Compound & Space group & Case & Theory & Remark & Result \\
\hline
θ-Al₂O₃ & C2/m, no. 12 & V(Al)-Ga(Al) pair, charge -2, spin 1/2, on the Al site with 4 O at a mean 1.77 Å and the Al site with 4 O at a mean 1.77 Å, about C1 symmetry, nucleus: Al with 6 O at 1.84 to 2.05 Å, 1.89 Å from the atom with the most spin & HSE & the isotropic part lacks core polarization & a_iso(²⁷Al) -24.8 MHz; ²⁷Al anisotropic hyperfine constant b (A∥ = a + 2b) 1.20 MHz \\
low-density amorphous InGaZnO₄ (5.24 g/cm³) & - & O atom (of those within 4 Å) whose 1s level changes most at an O vacancy holding one H (charge -1; with two electrons trapped on metals) & r2SCAN ΔSCF & not checked against measurements; a learned potential made the glass; without the cell's charged background, about 0.2 eV higher per unit of positive charge; some sites may ionize in a larger cell; some sites include a lasting rearrangement of the glass; most sites are probably less stable than at charge +1 & mean O 1s binding-energy shift of the 4 sites coordinated by 2 In and 2 Zn, referenced to the mean for O in the defect-free film -0.42 eV; mean O 1s core-level binding-energy shift over the 5 sites bonded to 1 In, 1 Ga and 1 Zn (relative to the O mean in the defect-free film) -0.37 eV \\
bilayer of MoSiGeN4 (N-Si-N-Mo-N-Ge-N from the bottom) with its upper layer shifted 5/12 of the cell's long diagonal from AbBcBbA AbBcBbA stacking & - & sites lettered from the bottom, anions in capitals, AbBcBbA BcCaCcB is at 1/3 & r2SCAN+rVV10 & not checked against measurements & energy referenced to the AbBcBbA BcCaCcB stacking configuration 7.38 meV per unit cell; interlayer distance between facing atomic planes 2.964 Å; potential step (top vacuum minus bottom vacuum) -984.8 mV \\
IrSi & Pnma & free-standing 1.26 nm thick (001) film, 16 atomic layers, both faces Si-terminated and cut 0.89 Å above the next Ir layer & r²SCAN & this method missed its lab check on elements' work functions & work function 4.89 eV \\
substrate-free Hf₀.₅Zr₀.₅O₂ film 6 cation layers thick, cut parallel to the (010) plane of the antipolar Pbca crystal & - & 2 HF adsorbed on each side of the slab per 51 Å² cell, Hf and Zr on alternating planes, indexed to a 10.0 × 5.2 × 5.1 Å bulk cell & r2SCAN+rVV10 & not checked against measurements; the bare film is only metastable; sensitive to the arrangement of H & ionisation energy change ΔIE from the bare film (bulk band-edge reference, two-face average) -0.87 eV \\
C on O's site with added H near the interface of amorphous HfO2 on amorphous InGa3Zn2O8 & - & 0.1 Å into the amorphous HfO2 from interface 1 & HISS & one site in one model; includes a wider rearrangement of the stack; its depth differs with its charge; not checked against measurements & binding energy with respect to atomic H (positive = exothermic binding), q = +4 → +4 1.68 eV; binding energy with respect to atomic H (positive = exothermic binding), q = +2 → +2 2.54 eV; binding energy with respect to atomic H (positive = exothermic binding), q = +1 → +1 3.59 eV; binding energy of H relative to a free H atom (positive if bound), Fermi level at the CBM of amorphous InGa₃Zn₂O₈ 2.30 eV \\
Mo(110) with no preadsorbed species & - & band of the C-C stretch of CH3 bonded to C (mixed with the rock of CH2 bonded to C and Ru; the higher in wavenumber of 2 such; one mode per cell) at the reacting site after the step Ru(dmbd)(CO)3 → Ru(dmbd)(CO)2* + CO* (dmbd = 2,3-dimethylbutadiene), cell covering 1.1 square nanometres & rev-vdW-DF2 & such values missed their lab check in r2SCAN+rVV10; the product may have lower forms & harmonic frequency ω 892 cm⁻¹ \\
non-crystalline In–Ga–Zn oxide with [In]:[Ga]:[Zn] = 2:1:2 & - & O atom (bonded to 4 In; 3.75 Å from the defect) at an O vacancy (charge +2; the missing O was bonded to 1 In and 3 Zn; nearest metals Zn at 1.9 Å, Zn at 2.4 Å, Zn at 2.4 Å, In at 2.6 Å and Zn at 3.1 Å) & r²SCAN & not checked against measurements; a learned potential made the glass; without the cell's charged background, about 0.2 eV higher per unit of positive charge; with the core hole its sign may differ & initial-state O 1s binding energy relative to the average for oxygen in the defect-free film 1.17 eV; change in the atom's initial-state O 1s binding energy on introducing the defect 0.55 eV \\
SrTiO₃ (perovskite, 8 f.u. cell, 1 Pb in place of Sr) & - & stress-free, space group R3, pseudocubic axes a ≤ b ≤ c & LDA & the same calculation in r2SCAN+rVV10 missed its lab check; the cell is polar, so this may be a frozen ferroelectric's response; omits the quantum motion that keeps real SrTiO3 non-polar & soft phonon frequency for polarization along a 30 cm⁻¹; soft-mode frequency along the b axis 30 cm⁻¹; soft-mode frequency along the c axis 30 cm⁻¹; fractional soft-mode contribution to ε_ion along a 0.10; soft-mode share of the b-axis lattice permittivity 0.10; fraction of the c-axis ionic permittivity due to the soft mode 0.10 \\
RhAl & Pm3̄m, no. 221 & tantalum diffusion by exchange with a vacancy, substitutional on the Al site, paired with V_Al & RPBE on r2SCAN geometries & the same calculation in r2SCAN missed its lab check; may not be converged with the cell's size & Q at fixed vacancy concentration 2.93 eV \\
β-Ga2O3 & C2/m & Ca on Ga's site next to a vacancy of O, on the O site with 3 Ga neighbours at a mean 1.91 Å and the Ga site with 6 O neighbours at a mean 2.00 Å, net spin 0 μB at charge +1 and 1 μB at charge 0 & r²SCAN & one charge is never the lowest (negative U); one vibration describes it poorly; the host also self-traps holes; such barriers missed their lab check, and real ones can be far lower & ΔE_b for hole capture, q = 0 (classical, from potential energy curves along the configuration coordinate) 0.13 eV \\
hydrogen-terminated 4H-SiC(112̄0) surface & - & reaction SiH4(g) + H* → SiH3* + H2(g) (exchange with a surface group; the molecule's Si atom gives one of its own H atoms to the leaving group, and takes the surface's) at a surface Si atom, calculated in a cell of 1.07 square nanometers & HSE06-D3(BJ)//r2SCAN+rVV10 with a CCSD(T) cluster correction & not checked against measurements; the saddle covers only part of the step & energy barrier relative to the adsorbed reactants 2.59 eV; energy of the activated complex with the isolated reactants taken as zero 2.34 eV; reverse energy barrier from the product state before desorption 2.19 eV; overall energy barrier including desorption (largest rise from any state to a subsequent one) 2.59 eV \\
α-AlF3(01-12) with one added AlF3 unit & - & reaction Al(N2H4)* + N2H4(g) → Al(N2H4)2* at the added Al atom (originally bonded to 5 F), 1.92 nm² cell & rev-vdW-DF2//r2SCAN+rVV10 & not checked against measurements; a state may be metastable & reaction energy for uptake of the ligand -1.80 eV \\
dangling bond on a Si atom bound to one other Si and two O atoms in the vicinity of the SiO₂ interface on (110) Si₀.₇₅Ge₀.₂₅ pseudomorphic to Si & - & 1.4 Å into the amorphous SiO2 from interface 1, total charge -1, reaction: Si-H → H in one of that atom's back bonds & HISS & one path at one site in one model; the bonds that change differ from those named; the reactants have a lower arrangement; the same calculation in HSE06 missed its lab check & energy of the initial state relative to the neutral passivated site alone and an electron at the conduction edge of Si0.75Ge0.25 2.69 eV \\
interstitial O near the interface of amorphous HfO2 on amorphous SiO2 & - & 3.4 Å into the amorphous HfO2 from interface 2, bonded to 2 O at charge +2, bonded to 4 Hf at charge -2 & HISS & one site in one model; not converged with the cell's size; its depth differs with its charge; the same calculation in HSE06 missed its lab check & E(+2/0) − E_V, with E_V of amorphous HfO₂ 1.13 eV \\
low-quartz SiO₂(0001) slab, 9.7 geminal silanols per nm², after OH → Cl exchange at 6.3 per nm² & - & recoil ejection of SiCl2 from the surface, surface-normal impulse toward the vacuum on all of SiCl₂, linked to the slab by 2 Si–O bonds, its Si located 3.86 Å below the uppermost atom, 1.44 nm² cell at 0 K & r2SCAN molecular dynamics & not checked against measurements; it's so stretched that it may come apart & outward translational energy of desorbed SiO(ClH) (estimated, 27.9 eV recoil) 0.21 eV; outward translational energy of desorbed SiO(ClH) (estimated, 29.27 eV recoil) 0.33 eV \\